DFT results

crystal; symmetry; system; functional; density of states N(E) averaged over approximately EF ± 0.2 eV [states/eV per atom]; average Fermi velocity [10⁵ m/s]
TaTiN2; Imm2; +3% biaxial strain in the (010) plane; SCAN; 0.702; 2.398